First-principles data

[revPBE+D3(BJ)] MgNaAs (P4/nmm, tetragonal): lowest optical phonon at the zone centre (negative if imaginary) = 108.0 cm⁻¹
[r2SCAN] YSc4N5 (I4/m): lowest optical phonon at the zone centre (negative if imaginary) = 194.5 cm⁻¹
[PET-OMAD-S (machine-learned potential)] WPCl, free-standing 2D crystal, isotropic in-plane strain of +2%: lowest optical phonon at the zone centre (negative if imaginary) = 197.2 cm⁻¹
[PBEsol] ZnMgO2 (P3m1, trigonal): lowest optical phonon at the zone centre (negative if imaginary) = 75.89 cm⁻¹, mean electronic relative permittivity = 4.156, long-wavelength refractive index (mean over directions) = 2.038, birefringence (extraordinary less ordinary index) = -0.032